DFT results

wurtzite GaN (space group P63mc), P on N's site next to interstitial Be, charge +1, spin 1/2, about Cs symmetry, nucleus: Ga with 4 N at 1.94 to 2.09 Å and 1 Be at 2.40 Å, 2.4 Å from the atom with the most spin, mean of 2 alike | DD-PBE0 on HSE06 geometries (remark: this charge is never the stable one) | quadrupole coupling eQVzz/h of ⁶⁹Ga 30.2 MHz | net spin on the atom (in its Voronoi cell) 0.051 electrons
monoclinic gallium oxide, Li_Ga, charge 0, spin 1, on the Ga site with 4 O at a mean 1.84 Å, about C1 symmetry, nucleus: Ga with 6 O at 1.92 to 2.08 Å, 4.41 Å from the atom with the most spin | PBEsol on HSE06 geometries | quadrupole coupling eQVzz/h of ⁶⁹Ga -7.36 MHz | net spin on the atom (in its Voronoi cell) -0.005 electrons